We ran DD-r2SCAN on Sn on Hf's site next to interstitial H in monoclinic HfO2 (space group P21/c) (net spin 1 μB at charge 0 and 0 μB at charge -1, in a metastable form at charge -1) (remark: one charge is never the lowest (negative U); the host also self-traps holes; such values missed their lab check) and found that its 0 K emission peak width (FWHM) for capture of a VBM hole by the -1 charge state is 0.60 eV.